{"compound": "reactant-side complex (gas-phase protolysis, Sc(OH)₂Cl + H₂O → Sc(OH)₃ + HCl)", "system": "singlet state", "method": "r2SCAN-D4//ωB97X-D3(BJ)", "remark": "not checked against measurements", "enthalpy at 298 K with respect to the infinitely separated reactants [kJ/mol]": -99.8}
{"compound": "pre-reactive complex for gas-phase ligand exchange between TiH₃I and BH₃ to form TiH₄ and BH₂I", "system": "singlet state", "method": "ωB97M-V//ωB97X-D3(BJ)", "remark": "not checked against measurements", "enthalpy at 298 K with respect to the infinitely separated reactants [kJ/mol]": -237.1}
{"compound": "intermediate formed when Ti(CH₃)Cl₃ undergoes gas-phase ligand exchange with Al(C₂H₅)₃ to yield Ti(C₂H₅)Cl₃ and Al(C₂H₅)₂(CH₃)", "system": "singlet state, old and new bonds both present", "method": "ωB97M-V//ωB97X-D3(BJ)", "remark": "not checked against measurements", "enthalpy at 298 K with respect to the infinitely separated reactants [kJ/mol]": -25.6}
{"compound": "reactant complex of the gas-phase addition Nb((CH3)3CN)(N(CH3)2)3 + SiH2Cl2 → Nb(SiH2ClNC(CH3)3)(N(CH3)2)3Cl", "system": "singlet state", "method": "PW6B95-D3(BJ)//ωB97X-D3(BJ)", "remark": "not checked against measurements", "enthalpy at 298 K with respect to the infinitely separated reactants [kJ/mol]": -52.0}
{"compound": "reactant complex of the gas-phase oxidative addition IrCp + H2O → IrHCp(OH)", "system": "S = 1", "method": "r2SCAN-D4//ωB97X-D3(BJ)", "remark": "not checked against measurements; strong spin-orbit coupling is left out", "enthalpy at 298 K with respect to the infinitely separated reactants [kJ/mol]": -97.2}
{"compound": "reactant complex of the gas-phase protolysis Sc(N(CH3)2)3 + HI → Sc(N(CH3)2)2I + HN(CH3)2", "system": "singlet state", "method": "ωB97M-V//ωB97X-D3(BJ)", "remark": "not checked against measurements", "enthalpy at 298 K with respect to the infinitely separated reactants [kJ/mol]": -34.9}
{"compound": "intermediate formed when AlF₃ undergoes gas-phase ligand exchange with BBr₃ to yield AlBrF₂ and BBr₂F", "system": "singlet state, old and new bonds both present", "method": "PW6B95-D3(BJ)//ωB97X-D3(BJ)", "remark": "not checked against measurements", "enthalpy at 298 K with respect to the infinitely separated reactants [kJ/mol]": -71.1}
{"compound": "pre-reactive complex for gas-phase ligand exchange between CuI and SiH(CH₃)₃ to form CuH and SiI(CH₃)₃", "system": "singlet state", "method": "ωB97M-V//ωB97X-D3(BJ)", "remark": "not checked against measurements", "enthalpy at 298 K with respect to the infinitely separated reactants [kJ/mol]": -99.7}
{"compound": "intermediate of the gas-phase ligand exchange Ir(EtCp)(cod) + AlCl3 → Ir(cod)Cl + Al(EtCp)Cl2", "system": "singlet, with both the old and the new bonds; cod: 1,5-cyclooctadiene", "method": "r2SCAN-D4//ωB97X-D3(BJ)", "remark": "not checked against measurements", "enthalpy at 298 K with respect to the infinitely separated reactants [kJ/mol]": -40.6}
{"compound": "reactant-side complex (gas-phase protolysis, Mo(OH)₂Cl₃ + H₂O → Mo(OH)₃Cl₂ + HCl)", "system": "multiplicity = 2", "method": "PBE0-D3(BJ)//ωB97X-D3(BJ)", "remark": "not checked against measurements", "enthalpy at 298 K with respect to the infinitely separated reactants [kJ/mol]": -56.5}
{"compound": "reactant complex of the gas-phase reaction MoH2Cp2 + SiF(OSiH3)3 → MoH2CpF + Si(OSiH3)3(cyclo[CHCHCHCHCH])", "system": "singlet; second reactant: a molecular model of a fluoride; surface modeled: silica", "method": "PBE0-D3(BJ)//ωB97X-D3(BJ)", "remark": "not checked against measurements", "enthalpy at 298 K with respect to the infinitely separated reactants [kJ/mol]": -33.7}
{"compound": "reactant complex of the gas-phase protolysis TaH3Cp2 + HCl → TaH2Cp2Cl + H2", "system": "singlet state", "method": "ωB97M-V//ωB97X-D3(BJ)", "remark": "not checked against measurements", "enthalpy at 298 K with respect to the infinitely separated reactants [kJ/mol]": -28.1}
{"compound": "the reactant complex of the gas-phase addition W((CH3)3CN)2(N(CH3)2)2 + CH3OH → W((CH3)3CNH)((CH3)3CN)(N(CH3)2)2(CH3O)", "system": "singlet", "method": "PW6B95-D3(BJ)//ωB97X-D3(BJ)", "remark": "not checked against measurements", "enthalpy at 298 K with respect to the infinitely separated reactants [kJ/mol]": -25.8}
{"compound": "reactant complex of the gas-phase abstraction Hf(N(CH3)2)3Cp + CH3 → Hf(CH3NCH2)(N(CH3)2)2Cp + CH4", "system": "multiplicity = 2", "method": "ωB97M-V//ωB97X-D3(BJ)", "remark": "not checked against measurements", "enthalpy at 298 K with respect to the infinitely separated reactants [kJ/mol]": -9.8}
{"compound": "reactant complex of the gas-phase ligand exchange PtH(CH3)(cod) + BH3 → PtH2(cod) + BH2CH3", "system": "singlet; cod: 1,5-cyclooctadiene", "method": "ωB97M-V//ωB97X-D3(BJ)", "remark": "not checked against measurements", "enthalpy at 298 K with respect to the infinitely separated reactants [kJ/mol]": -109.0}
{"compound": "reactant complex of the gas-phase protolysis Co(tmeda)Cl2 + CH3CH(CH3)OH → Co(CH3CH(CH3)O)(tmeda)Cl + HCl", "system": "quartet; tmeda: tetramethylethylenediamine", "method": "PBE0-D3(BJ)//ωB97X-D3(BJ)", "remark": "not checked against measurements", "enthalpy at 298 K with respect to the infinitely separated reactants [kJ/mol]": -47.0}
{"compound": "pre-reactive complex for gas-phase ligand exchange between TaH₃(CH₃O)₂ and AlH₃ to form TaH₄(CH₃O) and AlH₂(CH₃O)", "system": "singlet state", "method": "PBE0-D3(BJ)//ωB97X-D3(BJ)", "remark": "not checked against measurements", "enthalpy at 298 K with respect to the infinitely separated reactants [kJ/mol]": -170.5}
{"compound": "product complex for the gas-phase ligand-exchange reaction AlF₃ + Ga(CH₃)₃ → Al(CH₃)F₂ + Ga(CH₃)₂F", "system": "singlet state", "method": "ωB97M-V//ωB97X-D3(BJ)", "remark": "not checked against measurements", "enthalpy at 298 K with respect to the infinitely separated reactants [kJ/mol]": -162.7}
{"compound": "product complex of the gas-phase abstraction Ir(acac)(CO)2 + O → Ir(CH3C(O)CHC(CH2)O)(CO)2 + OH", "system": "triplet; acac: acetylacetonate", "method": "r2SCAN-D4//ωB97X-D3(BJ)", "remark": "not checked against measurements", "enthalpy at 298 K with respect to the infinitely separated reactants [kJ/mol]": -182.8}
{"compound": "bound product complex of Cu(acac)2 reacting with SiCl₄ in the gas phase to Cu(acac)Cl and SiCl₃OC(CH₃)(CHC(CH₃)(O))", "system": "doublet; acac: acetylacetonate", "method": "r2SCAN-D4//ωB97X-D3(BJ)", "remark": "not checked against measurements", "enthalpy at 298 K with respect to the infinitely separated reactants [kJ/mol]": -17.7}
{"compound": "reactant-side complex (gas-phase protolysis, SnClF + HF → SnF₂ + HCl)", "system": "singlet state", "method": "PW6B95-D3(BJ)//ωB97X-D3(BJ)", "remark": "not checked against measurements", "enthalpy at 298 K with respect to the infinitely separated reactants [kJ/mol]": -34.0}
{"compound": "intermediate of the gas-phase silylation Rh(hfac)(CO)2 + SiHCl3 → Rh(SiCl3)(CO)2 + Hhfac", "system": "singlet, whose only reacting bonds are the old Rh-O and the new Rh-Si; Hhfac: hexafluoroacetylacetone (enol), hfac: hexafluoroacetylacetonate", "method": "PW6B95-D3(BJ)//ωB97X-D3(BJ)", "remark": "not checked against measurements", "enthalpy at 298 K with respect to the infinitely separated reactants [kJ/mol]": 4.8}
{"compound": "product complex of the gas-phase abstraction Al(CH3CH(CH3)O)(CH3)2 + NH2 → Al(CH3C(CH3)O)(CH3)2 + NH3", "system": "multiplicity = 2", "method": "ωB97M-V//ωB97X-D3(BJ)", "remark": "not checked against measurements", "enthalpy at 298 K with respect to the infinitely separated reactants [kJ/mol]": -166.7}
{"compound": "the product complex of the gas-phase ligand exchange TiF4 + Ga(CH3)3 → Ti(CH3)F3 + Ga(CH3)2F", "system": "singlet", "method": "PBE0-D3(BJ)//ωB97X-D3(BJ)", "remark": "not checked against measurements", "enthalpy at 298 K with respect to the infinitely separated reactants [kJ/mol]": -42.9}
{"compound": "the reactant complex of the gas-phase ligand exchange PtH3F3 + BH3 → PtH4F2 + BH2F", "system": "triplet", "method": "r2SCAN-D4//ωB97X-D3(BJ)", "remark": "not checked against measurements; a species has a lower, rearranged form; strong spin-orbit coupling is left out", "enthalpy at 298 K with respect to the infinitely separated reactants [kJ/mol]": -229.8}
{"compound": "product complex of the gas-phase abstraction Cu(Me-amd) + O → Cu(CH3NC(CH3)NCH2) + OH", "system": "triplet; Me-amd: N,N'-dimethylacetamidinate", "method": "ωB97M-V//ωB97X-D3(BJ)", "remark": "not checked against measurements", "enthalpy at 298 K with respect to the infinitely separated reactants [kJ/mol]": -350.9}
{"compound": "MoO₂F₂·(CH₃)₃CNH₂ reactant complex preceding gas-phase protolysis to MoO₂((CH₃)₃CNH)F + HF", "system": "singlet state", "method": "PBE0-D3(BJ)//ωB97X-D3(BJ)", "remark": "not checked against measurements", "enthalpy at 298 K with respect to the infinitely separated reactants [kJ/mol]": -100.8}
{"compound": "reactant-side complex (gas-phase protolysis, TaBr₅ + CH₃SH → Ta(CH₃S)Br₄ + HBr)", "system": "singlet state", "method": "PW6B95-D3(BJ)//ωB97X-D3(BJ)", "remark": "not checked against measurements", "enthalpy at 298 K with respect to the infinitely separated reactants [kJ/mol]": -76.5}
{"compound": "intermediate formed when Al(C₂H₅)₂F undergoes gas-phase ligand exchange with Zn(C₂H₅)₂ to yield Al(C₂H₅)₃ and Zn(C₂H₅)F", "system": "multiplicity 1, old and new bonds coexisting, off-pathway", "method": "ωB97M-V//ωB97X-D3(BJ)", "remark": "not checked against measurements", "enthalpy at 298 K with respect to the infinitely separated reactants [kJ/mol]": -67.0}
{"compound": "product complex of the gas-phase silylation Sc(Me-amd)Cp2 + Si2H6 → Sc(SiH3)Cp2 + SiH3N(C(CH3)(NCH3))(CH3)", "system": "singlet; Me-amd: N,N'-dimethylacetamidinate", "method": "r2SCAN-D4//ωB97X-D3(BJ)", "remark": "not checked against measurements", "enthalpy at 298 K with respect to the infinitely separated reactants [kJ/mol]": 65.0}
{"compound": "intermediate of the gas-phase ligand exchange ScCp3 + AlCl3 → ScCp2Cl + AlCpCl2", "system": "singlet state, old and new bonds both present", "method": "r2SCAN-D4//ωB97X-D3(BJ)", "remark": "not checked against measurements", "enthalpy at 298 K with respect to the infinitely separated reactants [kJ/mol]": -154.0}
{"compound": "the product complex of the gas-phase ligand exchange MoH2(EtCp)2 + SiH2Cl2 → MoH(EtCp)2Cl + SiH3Cl", "system": "singlet", "method": "ωB97M-V//ωB97X-D3(BJ)", "remark": "not checked against measurements", "enthalpy at 298 K with respect to the infinitely separated reactants [kJ/mol]": 1.2}